We ran GGA-PBEsol on cobalt at the symmetric [1-10] tilt boundary Σ3 (112) of fcc rhodium (dopant on Rh site, 5.65 dopant atoms/nm²) and found that its magnetic moment at the Co solute site is 1.55 μ_B.